When La2Co4AlGe3 (P-4m2, No. 115) is calculated with DFT (r2SCAN), the logarithmic volume derivative of the magnetic moment is 3.77 and the bulk modulus of elasticity is 82.7 GPa.